Simulation summary

SOGGA run on Mn2Pt6Ni [Fmmm, No. 69] (remark: not the ground state) finished: net magnetic moment μ = 0.9 μB per atom
HISS run on YFe2BSi [I4mm], (100) surface, 3.7 Å film finished: net magnetic moment μ = 1.2 μB per atom
HSE06 hybrid DFT run on Li2EuGeS4 [I-42m], (100) surface, 16.2 Å film finished: net magnetic moment μ = 0.9 μB per atom
r2SCAN meta-GGA run on WV2O6 [P42/mnm] finished: net magnetic moment μ = 0.4 μB per atom
r2SCAN meta-GGA run on MnNi2Cu [I4/mmm, No. 139] finished: net magnetic moment μ = 1.1 μB per atom
HSE12s run on LaFeSi2 [Cmcm, No. 63], (001) facet, 10.0-Å-thick slab finished: net magnetic moment μ = 0.6 μB per atom
r2SCAN meta-GGA run on TiPdNiAu, (100) film, about 8 Å thick, with Ag for the outermost Au finished: net magnetic moment μ = 0.1 μB per atom
r²SCAN+rVV10 run on CoNi2InSb [P-6m2, No. 187], (11-20) facet, 8.2-Å-thick slab finished: net magnetic moment μ = 0.3 μB per atom